Calculated properties

Co5FeSc2B2 (P4/mbm) by DFT-r2SCAN => μ_Sc -0.20 μ_B, μ_Fe 3.10 μ_B, μ_B -0.05 μ_B
CoTi3Te (P21/m) by DFT-r2SCAN => μ_Co -0.14 μ_B